DFT results

[rev-vdW-DF2] the reaction Ti(N(CH3)2)2(NH)* + H* → Ti(N(CH3)2)(NH)* + HN(CH3)2* on N/Ti-terminated TiN(100) (remark: the saddle is only one stage's, and another may be higher; DFT didn't follow the whole path): transition-state Ti–N bond length for the bond being broken = 4.09 Å, N···H distance in the TS geometry (bond making) = 1.03 Å, magnitude of the imaginary frequency at the transition state in the rigid-slab approximation = 110 1/cm, net QTAIM charge on the adsorbate in the transition state = -0.21 e, change in forward activation energy on including zero-point energy = 0.14 eV